Calculated properties

We ran ωB97M-V//ωB97X-D3(BJ) on the reactant complex of the gas-phase addition MoO2(acac)2 + SiH2Cl2 → MoO(SiH2ClO)(acac)2Cl (singlet; acac: acetylacetonate) (remark: not checked against measurements) and found that its H_rel (298 K, separated reactants as zero) is -28.3 kJ mol⁻¹.